second transition state in the aqueous oxidation of the Ge-Si bond of GeH(SiH3)2-SiH3 (a cluster model of SiGe) by H2O2 with F⁻, 3 further explicit waters, etchant at 1 mol/L, its parts already together, multistep oxidation; at this point: Ge-O forms, Si-O forms, Ge-Si breaks, O-O breaks and H transfer by ωB97M-V/SMD//B3LYP-D4 => WBI(Ge–Si_leaving) 0.15, IAO net charge q(Ge) of the central atom -0.40 e, net atomic charge of the leaving Si from IAO population analysis 1.03 e, Wiberg bond index of the forming Ge–O bond 0.18
the first intermediate in the aqueous oxidation of the Ge-Si bond of Ge(SiH3)(OH)2-SiH3 (a cluster model of SiGe) by H2O2, 6 further explicit waters, etchant at 1 mol/L, multistep oxidation; at this point: with the bond whole by ωB97M-V/SMD//B3LYP-D4 => WBI(Ge–Si_leaving) 0.89, IAO net charge q(Ge) of the central atom 0.77 e, net atomic charge of the leaving Si from IAO population analysis 0.58 e
first intermediate in the aqueous cleavage of the Ge-Si bond of Ge(OH)-Si at a corner of a ten-atom cage cut from silicon and capped with H, as on a (111) face, with Si elsewhere (a cluster model of SiGe) by OH⁻, 3 further explicit waters, etchant at 1 mol/L, associative path; at this point: adduct by ωB97M-V/SMD//B3LYP-D4 => WBI(Ge–Si_leaving) 0.94, IAO net charge q(Ge) of the central atom 0.53 e, net atomic charge of the leaving Si from IAO population analysis 0.23 e